Calculated properties

TaS2 (tantalum disulfide), freestanding sheet, 2L, θ = 180°, S-over-hollow registry / PBE+D3(BJ) / work function φ 5.96 eV
ScGaS3, freestanding sheet, double layer, interlayer rotation 180°, S over a subsurface S site / LDA (remark: doubtful: the k-mesh, or the interpolation on it, may be too coarse) / work function φ 3.93 eV
TlGaSeTe, freestanding sheet, 2L, θ = 180°, Te-over-hollow registry / r²SCAN+D3(BJ) (remark: doubtful) / work function φ 4.69 eV
SnSTe, freestanding sheet, bilayer, 180° twist, Te on top of S / LDA (remark: doubtful) / work function φ 5.71 eV
IrO2 (iridium oxide), freestanding sheet, parallel-stacked bilayer, O on top of O / r²SCAN+rVV10 / work function φ 6.73 eV
Bi3N4, freestanding sheet, 2L, θ = 0°, N aligned over a deeper N atom / PBE+D3(BJ) / work function φ 6.21 eV
SnTe2 (tin ditelluride), freestanding sheet, bilayer, 180° twist, Te on top of Sn / PBE+D3 (remark: doubtful) / work function φ 4.69 eV
C (carbon), freestanding sheet, parallel-stacked bilayer, C on top of C / r²SCAN+rVV10 (remark: doubtful) / work function φ 4.30 eV